Computed values

Compound & Case & Method & Remark & Result \\
\hline
amorphous In-Ga-Zn oxide (In:Ga:Zn = 3:1:2) & In atom (bonded to 6 O; 3.91 Å from the defect) at two interstitial H from a split H2 (charge 0; as one H on metal and a hydroxyl; the metals nearest to either H are Zn at 1.6 Å, Zn at 1.9 Å, Ga at 2.3 Å, Zn at 2.5 Å and In at 2.7 Å) & r2SCAN meta-GGA & such values missed their lab check, which had only other elements; a learned potential made the glass; includes a lasting rearrangement of the glass & nuclear quadrupole interaction constant C_Q(¹¹⁵In) 177 MHz; electric field gradient asymmetry parameter 0.71 \\
clean rutile GeO2 (110) surface & ordered monolayer of the carboxylic acid C13H26O2 (R-COOH → RCOO* + H*, R = dodecyl, H* on a surface anion) & optB88-vdW on rev-vdW-DF2 geometries & not checked against measurements; sensitive to the slab's thickness; a small difference, which magnifies errors & energy change per molecule added on taking the packing density from 2.80 to 3.74 per nm² (negative if energy is released) -3.6 eV \\
aqueous conversion of [Zr(C2H3O2)(OH)2(H2O)5]⁺ (dodecahedral, singlet, ligand bound by 1 carboxyl O) to [Zr(C2H3O2)(OH)2(H2O)3]⁺ (octahedral, singlet, ligand bound by 1 carboxyl O) & balanced by liquid water; ligand, in any protonation state: acetate & r²SCAN-D4/SMD//B3LYP-D4 with no outer waters & not checked against measurements & standard Gibbs free energy change at 25 °C -19.1 kJ mol⁻¹ \\
clean TiN(100) & one impact of a neutral 50 eV Ar atom, incident at 75° from the normal, on a line that passes 1.24 Å from N at the top and 1.97 Å from Ti 0.2 Å below the top, slab at 0 K, depths below the host's highest atom, negative above it & r²SCAN molecular dynamics & one trajectory, not a mean & depth of the projectile at t = 0.8 fs -4.14 angstrom; depth of the projectile at t = 5 fs -3.97 angstrom; depth of the projectile at t = 9.2 fs -3.80 angstrom; depth of the projectile at t = 13.4 fs -3.63 angstrom; depth of the projectile at t = 17.6 fs -3.47 angstrom; depth of the projectile at t = 21.8 fs -3.30 angstrom \\